Calculations on ordered PbHf₀.₅Zr₀.₅O₃ in P4/mmm, no. 123 with PBE yield a mean atomic volume of 14.5 Å3/atom.

Calculations on an ultrathin sheet of CrPS₄ with PBEsol yield a maximum site-projected spin moment of 2.608 μB.

Calculations on Cd5SSe3Te in Imm2 with PBE yield a ΔH_f of -0.59 eV atom⁻¹.

With PBE, we obtain for ordered YIn₀.₅Ga₂.₅ in I4/mmm, no. 139 a bulk modulus K of 63 GPa.